Calculated properties

Within TM, monoclinic Sc6HfZr [Pm, #6] (superlattice period 1 + 1) (remark: doubtful: the average over energy may be far from the value at the Fermi level itself, and can even change the other way) is found to have a near-Fermi-level density of states (DOS, window half-width ≈ 0.4 eV) of 1.500 states/eV per atom.
tetragonal MgCdTeSe [P4mm, #99] (superlattice period 4 + 4) was studied in PBEsol, where its near-Fermi-level density of states (DOS, window half-width ≈ 0.4 eV) equals 0.184 states/eV per atom.
orthorhombic SrLaRh [Cmcm, #63] was studied in HSE06, where its near-Fermi-level density of states (DOS, window half-width ≈ 0.4 eV) equals 0.613 states/eV per atom.
Within HSE12, Pt2Pd2Fe3Co3 [Pmn21] (2 + 2 superlattice) is found to have a near-Fermi-level density of states (DOS, window half-width ≈ 0.4 eV) of 0.301 states/eV per atom, a spin polarization P close to the Fermi level of -26.39 % and a largest atomic spin magnetic moment of 3.544 Bohr magnetons.
monoclinic TiTaCN [C2/m, #12] was studied in r²SCAN, where its near-Fermi-level density of states (DOS, window half-width ≈ 0.4 eV) equals 0.359 states/eV per atom.
Within MS2, CsCl-type RhGa is found to have a near-Fermi-level density of states (DOS, window half-width ≈ 0.4 eV) of 0.422 states/eV per atom.
C15 NbCo2 [Fd-3m, #227] was studied in MS2, where its near-Fermi-level density of states (DOS, window half-width ≈ 0.4 eV) equals 1.357 states/eV per atom.
Within r²SCAN, RhPt2Al2 [Cmmm] is found to have a near-Fermi-level density of states (DOS, window half-width ≈ 0.4 eV) of 0.253 states/eV per atom.
Within HSE06, trigonal TiCo2AsP [P3m1, #156] (superlattice period 1 + 1) (remark: doubtful: the average over energy may be far from the value at the Fermi level itself, and can even change the other way) is found to have a near-Fermi-level density of states (DOS, window half-width ≈ 0.4 eV) of 0.422 states/eV per atom.
Within r²SCAN, Mn4Fe2Pb3Ge3 [Pmma] (2 + 2 superlattice) is found to have a near-Fermi-level density of states (DOS, window half-width ≈ 0.4 eV) of 0.541 states/eV per atom, a spin polarization P close to the Fermi level of 3.30 % and a largest atomic spin magnetic moment of 3.086 Bohr magnetons.
trigonal HfZrNi2Au2Al2 [P3m1, #156] (superlattice period 3 + 3) was studied in r²SCAN-L, where its near-Fermi-level density of states (DOS, window half-width ≈ 0.4 eV) equals 0.469 states/eV per atom.
Within r²SCAN, cubic Co2GaGe [Fm-3m, #225] is found to have a near-Fermi-level density of states (DOS, window half-width ≈ 0.4 eV) of 0.342 states/eV per atom, a spin polarization P close to the Fermi level of 19.75 % and a largest atomic spin magnetic moment of 0.793 Bohr magnetons.